Simulation summary

* Hf2Zn2S5O (space group No. 1): MACE-MPA-0 (machine-learned potential) volume 19.7 Å³ per atom
* BaCu2O2 (space group I41/amd), at 3 GPa: DFT (r2SCAN) (remark: without LO-TO splitting) maximum zone-center phonon frequency (no LO-TO splitting) 622 cm-1
* GaV2C (space group No. 166): MS-PBEl average DOS within approximately ±0.2 eV of the Fermi level 0.649 states/eV per atom, average Fermi velocity 3.098 10⁵ m/s
* Ga4Pb3CaO10 (space group No. 1): CAM-B3LYP calculated bandgap 5.49 eV